Formula  Symmetry  Method  Square-wire resistivity ρ (w = 8 nm, T = 300 K) [micro-ohm cm]
CaRhHgH  P-6m2, hexagonal  PBEsol  18.8
CrB-type ScSi  -  PBEsol  13.3
NiIrZn2  Fm-3m, cubic  PBEsol  21.5
ThTcSi  P4/nmm, tetragonal  PBEsol  58.9
CoRhAl2  Fm-3m, cubic  PBEsol  34.3
Zr2PbH  I4/mcm, tetragonal  PBEsol  33.8
LaMg2As2  P-3m1, trigonal  PBEsol  42.4
TiSiAs  P4/nmm  PBEsol  29.6
Ca2Pd2Zn  Immm, orthorhombic  PBEsol  13.6
Sr3Al2Si2  Immm  PBEsol  38.9
LiLaSn2  Cmcm  PBEsol  61.8
Ca2GaSi3  R3m  PBEsol  72.4
PbThTe  P4/nmm, tetragonal  PBEsol  32.8
MgPd2Be  P4/mmm, tetragonal  PBEsol  13.4
Zr7Zn  Fmm2  PBEsol  148.2
LiPtH2  P4/mmm, tetragonal  PBEsol  8.3
C11b Ti2Pd  -  PBEsol  26.8
Ca2MgAg3  R-3m  PBEsol  23.3
Lu2PS  R-3m, rhombohedral  PBEsol  32.4
AlB2-type ZrB2  -  PBEsol  28.1
YNi2P2  I4/mmm, tetragonal  PBEsol  25.2
HfTi2InB2  R3m, rhombohedral  PBEsol  43.8
YCuSi  P-6m2, hexagonal  PBEsol  27.1
ThAsS  P4/nmm, tetragonal  PBEsol  26.2
RbRhAs  P4/nmm  PBEsol  44.0
LiPt2Zn  Fm-3m, cubic  PBEsol  19.6
PtIn2  Fm-3m  PBEsol  16.9
TcRh5  P-6m2, hexagonal  PBEsol  12.9
LaNi2RuB2  Cccm, orthorhombic  PBEsol  39.8
ZrGeSb  P4/nmm  PBEsol  34.3
Pd3InH  Pm-3m, cubic  PBEsol  62.7
Pt7Al  P4/mmm, tetragonal  PBEsol  31.4